{"formula": "Cs2HgI4", "sg": "P21/m", "xc": "r²SCAN+rVV10", "mean Bader charge on cesium atoms [e]": 0.83, "mean Bader charge on mercury atoms [e]": 0.40, "mean Bader charge on iodine atoms [e]": -0.52}
{"formula": "NbNaRb₂OF₅", "sg": "#107", "xc": "DFT-r2SCAN", "mean Bader charge on rubidium atoms [e]": 0.90, "mean Bader charge on sodium atoms [e]": 0.90, "mean Bader charge on niobium atoms [e]": 2.52, "mean Bader charge on oxygen atoms [e]": -1.15, "mean Bader charge on fluorine atoms [e]": -0.81}
{"formula": "Ni2Pd5Al", "sg": "Pbam", "xc": "DFT-r2SCAN", "mean Bader charge on nickel atoms [e]": 0.32, "mean Bader charge on palladium atoms [e]": -0.53, "mean Bader charge on aluminum atoms [e]": 2.00}
{"formula": "Ir₂Sr₂Si", "sg": "#15", "xc": "DFT-r2SCAN", "mean Bader charge on strontium atoms [e]": 1.31, "mean Bader charge on iridium atoms [e]": -1.63, "mean Bader charge on silicon atoms [e]": 0.65}